DFT results

Hf3B2 [P4/mbm]
functional: r2SCAN
density: 12.72 g/cm³
energy above competing phases: 160 meV/atom
cohesive energy: 6.78 eV/atom
states at Fermi level: 0.89 per eV per atom

BaMg2Ga2N4 [P4/m, No. 83]
functional: HSE06
calculated band gap: 2.89 eV

Y3Mg5 [Cmmm, No. 65]
functional: r2SCAN
density: 3.05 g/cm³
energy above competing phases: 25 meV/atom
cohesive energy: 2.71 eV/atom
states at Fermi level: 0.68 per eV per atom

CaHf4N6 [Cmcm, No. 63]
functional: HSE06
complexity factor of the holes in HSE06: 2.8
hole mass in HSE06, in the lightest direction: 0.59 mₑ
hole mass in HSE06, in the heaviest direction: 10.19 mₑ
least vertical distance from the holes' band to the next, near its edge, in HSE06: 0.00 eV
assured complexity factor of the holes in HSE06: 2.0
assured density-of-states mass of the holes in HSE06: 2.26 mₑ

TiFeCoGe [F-43m, No. 216], neutral missing Co atom (V_Co)
functional: r2SCAN
change of the net moment by a vacancy: 1.83 μB

TiNbN2 [P63/mmc]
functional: r2SCAN
volume: 10.1 Å³/atom

spinel CdAl2Se4, (311) surface
functional: r2SCAN+rVV10
surface energy: 0.60 J/m2

Er2AgAl3 [R-3m]
functional: r2SCAN
formation energy: -0.51 eV/atom